{"formula": "the gas-phase dissociative electron attachment e⁻ + SiH(NH2)2 → SiH(NH2) + NH2⁻", "xc": "PBE0-D3(BJ)//ωB97X-D3(BJ)", "remark": "not checked against measurements", "thermochemical threshold energy at 0 K [eV]": 2.33}
{"formula": "SiO2 on Si0.75Ge0.25(001) strained to Si", "case": "Si atom (bonded to 1 H at 1.48 Å and 3 Si at 2.36 to 2.42 Å; 0.8 Å into the Si0.75Ge0.25 from the interface) in a stack", "xc": "HSE06 ΔSCF", "remark": "atoms' shifts narrowly missed their lab check; one small model of the interface; the alloy is an ordered stand-in; the frozen core made Si's shifts 12% too large in test molecules", "core-level Si 2p binding-energy shift (relative to the mean line inside the Si0.75Ge0.25) [eV]": 0.14}
{"formula": "polar Pca2₁ phase of Hf0.5Zr0.5O2 with 12.5 cat.% Sc and compensating vacancies on 3.12% of O sites", "case": "(001) film, +2% biaxial strain, one Hf14Zr14Sc4O62 SQS", "xc": "r2SCAN+rVV10", "remark": "not checked against measurements", "lattice constant a [Å]": 5.320, "lattice constant b [Å]": 5.145, "lattice constant c [Å]": 5.028}
{"formula": "gas-phase reaction GeH3(OMe) → GeH2 + MeOH", "xc": "PBE0-D3(BJ)", "magnitude of the transition state's imaginary frequency [cm-1]": 1469, "Ge-H distance in the transition state (breaking bond) [Å]": 1.611, "Ge-O distance in the transition state (breaking bond) [Å]": 2.000, "O-H distance in the transition state (forming bond) [Å]": 1.379}